Computed values

Compound	Symmetry	Case	Functional	Remark	E_vac − E_VBM [eV]
rhombohedral AlAs₂B	No. 160	(112̄0) face, 3.7 Å film	TASK	-	5.6
InTe	R-3m	sheet, 1 layer	HSEsol	-	5.8
trigonal YCr₂O₆ (yttrium chromium oxide)	No. 162	(101̄1) face, 12.7 Å film	HSE12s	-	7.1
orthorhombic Al₅AsNP₃	No. 44	(100) face, 3.8 Å film	DFT (LDA)	-	5.4
orthorhombic SiS₂ (silicon disulfide)	No. 33	(100) face, 11.7 Å film	DFT-HSE06	-	7.0
orthorhombic SSeZr	No. 31	freestanding sheet, 5 layers	DFT (LDA)	doubtful: the result may owe much to the strain of another method's geometry	5.9
trigonal HgSnS (mercury tin sulfide)	No. 156	(112̄0) face, 3.9 Å film	DFT (LDA)	-	5.3
orthorhombic Na₂UO₄ (sodium monouranate)	No. 55	(100) face, 8.5 Å film	DFT-r2SCAN	-	6.0